First-principles data

Q: What does DFT (PBE) give for Pt2In6Te in I4/mmm?
A: The volume per atom is 26.3 Å3/atom.

Q: What does r²SCAN+rVV10 give for Nd3HfSb5 in P63/mcm?
A: The volume per atom is 27.2 Å3/atom.